First-principles data

Compound & Space group & Functional & Net moment [μB per atom] \\
\hline
BiSc3Te2 & Cmcm & r2SCAN+rVV10 & 0.00 \\